Fe2CoSn3 (Cmmm) by BLYP => density of states within about 0.4 eV of the Fermi level 0.865 states/eV per atom, spin polarisation near the Fermi level -42.47 %, largest spin moment on one atom 1.396 μB
L12 Rh<sub>3</sub>V, Mo<sub>Rh</sub>, sublattice concentration 1/24 by PET-MAD-S 1.6 (machine-learned potential) => substitution energy 0.90 eV
BeZnTe2 (P3m1), (11-20) surface, 4.1 Å film by PBEsol => ionization energy 5.80 eV
Mg2CdHg5S8 (I-42m) by LAK (remark: doubtful: it includes the strain energy of another functional's geometry) => formation energy -0.57 eV/atom
PPd<sub>3</sub>Pt (C2/m) by PBEsol => density of states within about 0.2 eV of the Fermi level 0.442 states/eV per atom, shear modulus (Hill average) 62.80 GPa, Young's modulus (Hill average) 171.1 GPa, Poisson's ratio (Hill average) 0.362, longitudinal speed of sound in a polycrystal 4.867 km/s, transverse speed of sound in a polycrystal 2.264 km/s
O<sub>8</sub>Ti<sub>3</sub>W (Immm) by HSE12s => net magnetic moment 0.17 μB/atom
CuCo3Al2 (P4/mmm) by PBEsol => calculated band gap 0.00 eV
Sr2TaNb4O9 (P4/mmm), C substituting for O (next to 2 Ta), 1 in 18 by r2SCAN => lattice constant a 4.158 Å, lattice constant c 12.07 Å, mean distance from the doped site to its 2 nearest neighbours 1.989 Å, change in volume per atom 0.709 %
AgLa<sub>2</sub>Pd<sub>4</sub>Sb<sub>3</sub> (P-4m2), neutral v<sub>Sb</sub> (5-fold site), 30-atom host supercell, chemical potentials taken from the elemental phases by HSE06 (remark: doubtful: it includes the strain energy of another functional's geometry) => formation energy 2.64 eV
wurtzite AsIn by rev-vdW-DF2 (remark: doubtful: it includes the strain energy of another functional's geometry) => formation energy -0.17 eV/atom; vs observed: AsIn (F-43m): formation enthalpy -57.8 kJ/mol
HfSe<sub>6</sub>Ta<sub>2</sub> (C2/m), 2D sheet, 2 monolayers by rVV10 => work function 5.04 eV
Hf2Se (P63/mmc), (0001) surface, 12.2 Å film by optB88-vdW (remark: doubtful: it includes the strain energy of another functional's geometry) => surface energy 2.63 J/m2
C<sub>2</sub>TaZr(100) surface (P4/nmm), 4.8-Å-thick slab by HSE06 => density of states within about 0.2 eV of the Fermi level 0.292 states/eV per atom
wurtz-kesterite Ag<sub>2</sub>FeS<sub>4</sub>Si by HSE06 => largest spin moment on one atom 3.417 μB
Sn2GeSiO8 (P2/m) by r2SCAN => mean distance from Ge to its 6 nearest neighbours 1.906 Å, mean distance from Sn to its 6 nearest neighbours 2.037 Å
BeS<sub>4</sub>Zn<sub>3</sub> (P-43m) by r2SCAN => volume 18.1 Å³/atom